At the HSE level, P substituting for O (4-fold site) in Ca2ZnO3 (space group Cmc21) (1 in 24) shows a computed energy separation between the highest filled and lowest empty states of 1.332 eV, a net spin magnetic moment per cell of 1 Bohr magnetons and a largest local spin magnetic moment μ_spin of 0.316 Bohr magnetons. At the HSE level, a (100) film of LaVO3 (about 8 Å thick, with Se for the outermost O) (remark: doubtful) shows an electron affinity χ of 4.79 eV.